When a sheet of CdSnS3 (R3m) (1 layer) is calculated with PBE+D3(BJ) (remark: doubtful), the work function is 6.62 eV.
We ran DFT-PBEsol on the (100) surface of HfNiGe$_2$ (No. 31) (7.8-Å-thick slab) and found that its DOS within ~0.2 eV of E$_F$ is 0.535 states/eV per atom.
We ran DFT-PBEsol on a (10-10) film of indium(III) nitride (thickness ~12 Å, Sc replacing the outermost In atoms) and found that its mean nearest-neighbour (NN) spacing is 2.079 Å, its out-of-plane distance between the outermost atoms is 9.859 Å and its nearest-neighbor distance between a substituted site and the rest of the film is 1.942 Å.
We ran DFT-PBEsol on the (11-20) surface of InGaSbBi (No. 160) (6.8-Å-thick slab) and found that its surface energy γ is 0.40 J/m^2.